First-principles data

r²SCAN gives a (100)-oriented surface of tetragonal ZrSnTe (P4/nmm) (outermost layer ZrSnTe, subsurface ZrSnTe) an outward relaxation of surface Zr atoms relative to the slab center of -0.45 Å, an outward relaxation of surface Sn atoms relative to the slab center of 0.26 Å and an outward relaxation of surface Te atoms relative to the slab center of 0.03 Å.
r2SCAN+rVV10 predicts that the (011) surface of C24H32CuN4O6 (P-1) (ending in H (out of 3 H) over 2 H (out of 3 H) and 2 H) has an outward relaxation of surface H atoms relative to the slab center of 0.07 Å.
r2SCAN+rVV10 gives a (110)-oriented surface of pyrite-type MgTe2 (outermost layer Te, subsurface Mg2Te2) an outward relaxation of surface Te atoms relative to the slab center of 0.11 Å.
r2SCAN+rVV10 gives a (001)-oriented surface of monoclinic K2NdP2S7 (P2_1/c) (outermost layer KS, subsurface P) an outward relaxation of surface K atoms relative to the slab center of -0.40 Å and an outward relaxation of surface S atoms relative to the slab center of 0.05 Å.
r2SCAN+rVV10 predicts that a (001)-oriented surface of triclinic C34H18O20Sr5 (P-1) (outermost layer 2 H, subsurface a half layer of H, 2 C and 2 C) has an outward relaxation of surface H atoms relative to the slab center of 0.01 Å.
r²SCAN predicts that a (11-1)-oriented surface of monoclinic Lu5Ru2O12 (C2/m) (outermost layer Lu, subsurface 2 O) has an outward relaxation of surface Lu atoms relative to the slab center of -0.20 Å.
r²SCAN gives a (111)-oriented surface of ZnSc2O4 spinel (outermost layer a half layer of Sc, subsurface Zn) an outward relaxation of surface Sc atoms relative to the slab center of -0.14 Å.
r²SCAN gives a (100)-oriented surface of orthorhombic La3GaOS5 (Pnma) (outermost layer S, subsurface Ga) an outward relaxation of surface S atoms relative to the slab center of -0.30 Å.
r²SCAN predicts that a (110)-oriented surface of monoclinic Pt3Ge (C2/m) (outermost layer Pt2Ge, subsurface Pt) has an outward relaxation of surface Pt atoms relative to the slab center of -0.14 Å and an outward relaxation of surface Ge atoms relative to the slab center of -0.01 Å.
r²SCAN predicts that a (110)-oriented surface of orthorhombic PdSn4 (Ccce) (outermost layer Sn, subsurface Sn and Pd) has an outward relaxation of surface Sn atoms relative to the slab center of -0.25 Å.
r2SCAN+rVV10 gives the (0001) surface of WSe2 (P-6m2) (ending in Se over W, Se, Se, W, Se and Se) an outward relaxation of surface Se atoms relative to the slab center of 0.00 Å.
r²SCAN predicts that a (001)-oriented surface of orthorhombic TiPdSi (Pnma) (outermost layer Pd, subsurface Si) has an outward relaxation of surface Pd atoms relative to the slab center of -0.13 Å.
r²SCAN predicts that a (111)-oriented surface of L21 UAu2In (outermost layer a half layer of In, subsurface Au) has an outward relaxation of surface In atoms relative to the slab center of -0.27 Å.
r²SCAN predicts that the (110) surface of SrAg2V4O12 (P4/nbm) (ending in half a plane of SrAg over 2 O) has an outward relaxation of surface Sr atoms relative to the slab center of -0.46 Å and an outward relaxation of surface Ag atoms relative to the slab center of -1.27 Å.
r2SCAN+rVV10 gives the (001) surface of In4As3Te (I-42m) (ending in half a plane of As over 2 In) an outward relaxation of surface As atoms relative to the slab center of -0.25 Å.
r2SCAN+rVV10 predicts that the (001) surface of CsBi2Br7 (P-1) (ending in Br over Br and Bi) has an outward relaxation of surface Br atoms relative to the slab center of -0.14 Å.